First-principles data

| crystal | space group | method | formation energy from the elements [eV/atom] |
|---|---|---|---|
| cubic Na2PtH6 | Fm-3m | DFT (r2SCAN) | -0.44 |
| rhombohedral Zr2B | R-3m | DFT (r2SCAN) | -0.50 |